First-principles data

Formula & Space group & System & experiment & Functional & Remark & Result \\
\hline
Y$_{5}$GaN$_{6}$ & P2/m, No. 10 & on the lattice of Sc5GaN6 & - & HSE12 & - & calculated E$_{g}$ (direct) 1.157 eV \\
GaAl$_{2}$B$_{2}$N$_{5}$ & R3m, No. 160 & - & - & DFT (PBEsol) & - & calculated E$_{g}$ (direct) 3.566 eV \\
ZnAsS$_{3}$ & C2/m, No. 12 & +1.5% biaxial strain in the (001) plane & - & r²SCAN+D3(BJ) & - & calculated E$_{g}$ (direct) 1.961 eV \\
Rb$_{2}$HfBr$_{4}$I$_{2}$ & C2/m, No. 12 & - & - & HISS & - & calculated E$_{g}$ (direct) 4.324 eV \\
LiSb3O4Cl2 & Amm2 & +2% biaxial strain in the (100) plane & - & PBE0 & - & calculated E$_{g}$ (direct) 4.138 eV; E(ε) − E(0) 5.062 meV/atom; direction-averaged in-plane stress σ$_{ip}$ (positive for tension) 2.311 GPa \\
InGa$_{2}$AlAs$_{4}$ & Cm, No. 8 & on the lattice of InGa2AlP4 & - & hybrid DFT (HSE06) & - & calculated E$_{g}$ (direct) 2.056 eV \\
Rb$_{2}$LiSb & F$\bar{4}$3m, No. 216 & - & - & DD-RSH-CAM & - & calculated E$_{g}$ (direct) 1.488 eV \\
K$_{2}$SrSnTe$_{4}$ & I$\bar{4}$2m, No. 121 & -1.5% uniaxial strain along [100] & - & DFT (PBEsol) & - & calculated E$_{g}$ (direct) 0.787 eV \\
Sr$_{2}$In$_{2}$O$_{5}$ & I$\bar{4}$2m, No. 121 & - & - & hybrid DFT (HSE06) & - & calculated E$_{g}$ (direct) 3.197 eV; hole effective mass (harmonic mean over directions) 1.727 m₀ \\
LuGaAl$_{2}$S$_{6}$ & R3m, No. 160 & - & - & hybrid DFT (HSE06) & - & calculated E$_{g}$ (direct) 2.287 eV \\
AgBiOTe & P4/nmm, No. 129 & - & - & MS-B86bl & doubtful: the gap is so narrow that the bands may be crossed or inverted & calculated E$_{g}$ (direct) 0.460 eV \\
B8 barium oxide & - & - & BaO (NaCl type, Fm-3m): smallest direct gap 3.98 eV (single crystal, 2 K, direct gap at X point) & DFT (r2SCAN) & - & calculated E$_{g}$ (direct) 2.922 eV \\